We ran DFT-r2SCAN on an O atom (bonded to 1 In, 2 Ga and 1 Zn; 2.97 Å from the defect) at an O vacancy (charge +2; the missing O was bonded to 1 In, 1 Ga and 2 Zn; nearest metals Zn at 2.0 Å, Ga at 2.1 Å, Zn at 2.1 Å, In at 2.9 Å and Zn at 3.1 Å) in a-InGaZnO$_4$ at a low density of 4.75 g/cm³ (remark: not checked against measurements; a learned potential made the glass; without the cell's charged background, about 0.2 eV higher per unit of positive charge; with the core hole its sign may differ) and found that its initial-state O 1s binding-energy shift (relative to its element's mean in the defect-free film) is 0.31 eV and its initial-state O 1s binding-energy shift (relative to the same atom without the defect) is 0.02 eV.